Computed values

| crystal | symmetry | case | functional | remark | result |
|---|---|---|---|---|---|
| Ca3Ag3P2As | P-6, no. 174 | uniaxially strained by -2% along [1-100] | PET-OMat-S (machine-learned potential) | - | energy relative to the unstrained structure 2.429 meV atom⁻¹; longitudinal stress in uniaxial tension (+) or compression (−) -1.899 GPa |
| In3PAsSb | Imm2, no. 44 | under biaxial strain of +0.75% in the (100) plane | PBE | - | energy relative to the unstrained structure 0.943 meV atom⁻¹; ⟨σ_∥⟩ (tension positive) 0.676 GPa |
| quartz (SiO2) | P3121, no. 152 | under biaxial strain of -1% in the (0001) plane | Tersoff (force field) | - | energy relative to the unstrained structure 0.916 meV atom⁻¹; ⟨σ_∥⟩ (tension positive) -1.079 GPa |
| CoAu2Ag intermetallic | C2/m, no. 12 | uniaxially strained by +1.6% along [100] | PET-OMat-S (machine-learned potential) | - | energy relative to the unstrained structure 0.782 meV atom⁻¹; longitudinal stress in uniaxial tension (+) or compression (−) 0.918 GPa |
| cobalt nickel silicide Co3NiSi8 | C2/m, no. 12 | under biaxial strain of +3% in the (100) plane | GFN1-xTB (tight binding) | - | energy relative to the unstrained structure 16.80 meV atom⁻¹; ⟨σ_∥⟩ (tension positive) 6.077 GPa |
| aluminum gallium oxide Al3GaO6 | R-3, no. 148 | under biaxial strain of +2% in the (0001) plane | PBEsol | - | energy relative to the unstrained structure 10.99 meV atom⁻¹; ⟨σ_∥⟩ (tension positive) 10.03 GPa |
| hafnium zirconium nitride Hf3ZrN2 | Amm2, no. 38 | biaxially strained by +1.5% in the (100) plane, cell otherwise fixed | SevenNet-l3i5 (machine-learned potential) | - | energy relative to the unstrained structure 8.494 meV atom⁻¹; ⟨σ_∥⟩ (tension positive) 5.590 GPa |
| cobalt zirconium silicide Co2ZrSi2 | I4/mmm, no. 139 | biaxially strained by +3% in the (001) plane, cell otherwise fixed | r2SCAN | doubtful: it includes the strain energy of another functional's geometry | energy relative to the unstrained structure 22.29 meV atom⁻¹ |
| InAlPAs | Pmm2 | +1% uniaxial strain along [001], other dimensions held | PET-OMAD-S (machine-learned potential) | - | energy relative to the unstrained structure 0.692 meV atom⁻¹; longitudinal stress in uniaxial tension (+) or compression (−) 0.926 GPa |
| gallium arsenide GaAs | - | +3% shear, axes [110] and [001] | PBE+D3 | - | energy relative to the unstrained structure 3.471 meV atom⁻¹; shearing stress (τ) 1.557 GPa |
| MgAl2S2Se2 | I41md, no. 109 | under biaxial strain of +1.2% in the (001) plane | PBEsol | - | energy relative to the unstrained structure 1.272 meV atom⁻¹; ⟨σ_∥⟩ (tension positive) 0.866 GPa |
| h-BN | P63/mmc, no. 194 | uniaxially strained by +3% along [0001] | optB88-vdW | - | energy relative to the unstrained structure 1.163 meV atom⁻¹; longitudinal stress in uniaxial tension (+) or compression (−) 1.228 GPa |